Calculations on TiNbSi4 in C2/m with HSE06 yield a density of states within about 0.4 eV of the Fermi level of 0.324 states/eV per atom.
With MS0, we obtain for the point defect Mo_{Pd} (site 1 of 2) in PtPd4Se8 in R-3m (6.25% Mo doping) a density of states within about 0.4 eV of the Fermi level of 0.389 states/eV per atom.
With PBEsol, we obtain for the point defect V_{Au}^{0} (site 2 of 3) in Zr4Au3In in P4/mmm (calculated in a cell of 32 atoms) a density of states within about 0.4 eV of the Fermi level of 0.956 states/eV per atom.
With MS-PBEl, we obtain for a neutral W-on-Ta antisite in TaWSSe3 in P-3m1 (36-atom cell) a density of states within about 0.4 eV of the Fermi level of 0.316 states/eV per atom.
With PBEsol, we obtain for the point defect Ti_{Sc} (3-fold site) in Sc3P2Bi in P6_3/mmc (on 1 of 18 sublattice sites) a density of states within about 0.4 eV of the Fermi level of 0.433 states/eV per atom.
With LDA, we obtain for AlGaB4 in Immm a density of states within about 0.4 eV of the Fermi level of 0.133 states/eV per atom.
Calculations on a freestanding sheet of HfZrTa2Se8 with HSE12s yield a density of states within about 0.4 eV of the Fermi level of 0.336 states/eV per atom.
Calculations on CsCl-type neptunium arsenide in Pm-3m with AM05 yield a density of states within about 0.4 eV of the Fermi level of 2.546 states/eV per atom, a spin polarisation near the Fermi level of 88.05 % and a largest spin moment on one atom of 3.724 μB. Experimentally, NpAs (NaCl type, Fm-3m) has an ordered moment of 2.5 μB (for Np).
With PBEsol, we obtain for Sn substituting for Sb in Sc2SbSe in P-6m2 (1 in 12) a density of states within about 0.4 eV of the Fermi level of 0.523 states/eV per atom.
Calculations on the point defect W_{Mn} in manganese diboride in P6/mmm (on 1 of 8 sublattice sites) with optPBE-vdW (remark: not the ground state) yield a density of states within about 0.4 eV of the Fermi level of 0.405 states/eV per atom, a spin polarisation near the Fermi level of 1.13 %, a net spin moment of the cell of 12.67 μB and a largest spin moment on one atom of 1.841 μB.
Calculations on the point defect V_{Nb}^{0} in Nb2MoRu in P4/mmm (calculated in a cell of 32 atoms) with SOGGA yield a density of states within about 0.4 eV of the Fermi level of 0.624 states/eV per atom.
With r²SCAN, we obtain for Te substituting for P (next to 6 Ru and 3 Ti) in TiRuP in P31m (1 in 9) a density of states within about 0.4 eV of the Fermi level of 0.597 states/eV per atom.
With LDA, we obtain for LaPdIn4Ga2 in P4/mmm a density of states within about 0.4 eV of the Fermi level of 0.335 states/eV per atom.
Calculations on the point defect Sn_{Ge} (site 2 of 3) in La2Pd3ZnGe4 in C222 (on 1 of 12 sublattice sites) with HSEsol yield a density of states within about 0.4 eV of the Fermi level of 0.329 states/eV per atom.
Calculations on the point defect Zr_{Ti} in TiTaCr4 in F-43m (on 1 of 4 sublattice sites) with WC yield a density of states within about 0.4 eV of the Fermi level of 0.798 states/eV per atom.
Calculations on the point defect V_{Ru}^{0} (site 1 of 11) in Ru15Rh in Amm2 (calculated in a cell of 48 atoms) with HSE06 yield a density of states within about 0.4 eV of the Fermi level of 0.678 states/eV per atom.